1. tetragonal AlIn₂Na₃Te₆ (I4̄2d): HSE06 hybrid DFT theoretical bandgap energy 2.38 eV
2. orthorhombic AgY₂RbSe₄ (Cmcm): HSE06 hybrid DFT theoretical direct gap E_g^dir 2.17 eV, theoretical band gap including spin-orbit coupling 1.91 eV
3. hexagonal Al₂RhSi (P6₃/mmc): r2SCAN meta-GGA density 5.21 g/cm3, signed distance to the hull of all other phases (positive above) 212 meV/atom, cohesive energy 4.77 eV atom⁻¹, D(E_F) 0.33 per eV per atom
4. cubic Zn₃Zr₂Li (P4₃32): r2SCAN meta-GGA mean atomic volume 16.8 Å3/atom
5. monoclinic Bi₄O₅F₂ (P2₁): DD-RSH-CAM with spin-orbit coupling theoretical E_g^dir − E_g (DD-RSH-CAM) 0.08 eV
6. rhombohedral Nb₃Bi₂BaTlO₁₂ (R32), (0001) slab: r2SCAN meta-GGA E_vac − E_VBM 5.11 eV
7. monoclinic Al₅MgLu₅SiO₁₈ (P2₁), Hᵢ defect: r2SCAN meta-GGA interstitial hydrogen binding energy -3.45 eV, ΔV on adding one H atom 5.8 Å^3, M_tot(host cell + one H atom) − M_tot(host cell) 1 μB
8. tetragonal Be₄TeSe₃ (I4̄2m): r2SCAN+rVV10 shear modulus 53 GPa, Young modulus 128 GPa
9. Sr10PbBi4HfO24 (P-1): r2SCAN meta-GGA theoretical bandgap energy 1.48 eV
10. triclinic AlGaTbNdO₆ (P1̄): HSE06 hybrid DFT ε_s 18.5
11. orthorhombic AlGa₃O₆ (Pna2₁): r2SCAN+rVV10 DOS effective mass of electrons m_de 0.30 m0, hole density-of-states effective mass 9.23 m0, closest approach in energy of the next band to the lowest conduction band in the vicinity of the CBM 2.05 eV, m*_e along the lightest axis 0.30 m0, effective electron mass m_n* in the direction of largest mass 0.31 m0, splitting between the spin-up and spin-down conduction band minima 0.00 eV
12. Sr3CuNb2O9 (C2/m), (001) surface: r2SCAN+U+rVV10 specific surface energy 1.18 J/m^2